Computed values

Within DFT-r2SCAN, HfO2 in Pca21 (+2% biaxial strain in the (100) plane) is found to have an energy difference ΔE with respect to the unstrained lattice of 12.90 meV atom⁻¹ and an average in-plane normal stress (+ tensile, − compressive) of 9.203 GPa.
cubic AgTeF6 in Fm-3m, #225 was studied in DFT-PBEsol, where its ν_VRH equals 0.383.
Within MS1, tetragonal TiCr3Al2 in P4/mmm, #123 is found to have a mean density of states in a window of roughly ±0.2 eV centred on E_F of 0.570 states/eV per atom, a spin polarization around the Fermi energy of -62.53 % and a largest atomic spin magnetic moment of 2.842 μ_B.
Within DFT-PBEsol, orthorhombic AlB2PAs2 in Imm2, #44 (ε_[010] = -1%, uniaxial) is found to have a calculated direct gap E_g,dir of 1.142 eV.
orthorhombic PInO3 in Cmc2_1, #36 was studied in DFT-r2SCAN, where its formation energy from the elements equals -1.94 eV/atom.
Within DFT-r2SCAN, triclinic Be2Zn3CdSeS3Te2 in P1, #1 is found to have a mean high-frequency relative permittivity of 6.310 and a directionally averaged long-wavelength refractive index of 2.512.
Within PET-OMat-S (machine-learned potential), tetragonal Rb3KS2 in P-4m2, #115 is found to have a C44 of 5.56 GPa, a ν_VRH of 0.307, a longitudinal wave speed c_L in a polycrystal of 3.162 km/s, a polycrystalline shear wave velocity of 1.669 km/s and a Debye temperature derived from elastic moduli of 164.1 K.
Within DFT-PBEsol, tetragonal Mg2Mn2SeTe3 in P-4m2, #115 (constrained to the Mg2Zn2SeTe3 lattice) (remark: without LO-TO splitting) is found to have a highest phonon wavenumber at q = 0 (without LO–TO splitting) of 310 cm-1.
monoclinic Cd3Zn3O2Te4 in Cm, #8 was studied in MACE-MPA-0 (machine-learned potential) (remark: without LO-TO splitting), where its highest phonon wavenumber at q = 0 (without LO–TO splitting) equals 376 cm-1.
Within DFT (LDA), AgZn3InTe5 in P1 (remark: doubtful: it includes the strain energy of another functional's geometry) is found to have a formation energy from the elements of -0.30 eV/atom.
tetragonal MgY4Ga3 in P4/mmm, #123 was studied in MGGAC, where its mean density of states in a window of roughly ±0.2 eV centred on E_F equals 0.446 states/eV per atom.
tetragonal Ga2SiSe in I-42d, #122 (-1% (100) biaxial strain) was studied in DFT-r2SCAN, where its energy difference ΔE with respect to the unstrained lattice equals 1.483 meV atom⁻¹ and its average in-plane normal stress (+ tensile, − compressive) equals -1.040 GPa.